First-principles data

Ir0.25Ti0.75O2 (P42/mnm), random alloy / r2SCAN (remark: Its Ir was calculated without spin, though such an ion may have a moment. In our three tests the state with spin was the lower, so these values may be a wrong state's) / mass density: 6.11 g/cc / departure of the cell volume from Vegard's law (positive if larger): 0.5 %
Gd2GeAt2 (P-3m1) / r2SCAN+rVV10 / mass density: 7.72 g/cc / E_form (SOC): -1.156 eV atom⁻¹